Computed values

Formula, Symmetry, System, Functional, Result
Ni3In2Ge, P6/mmm, on the lattice of Ni3In2Sn, HISS, lowest optical-branch frequency at the BZ center (negative for an imaginary mode) 42.34 1/cm
tetragonal Tl2Zn, I4/mcm, -, hybrid DFT (HSE06), electronic density of states near the Fermi level (within about 0.2 eV) 0.367 states/eV per atom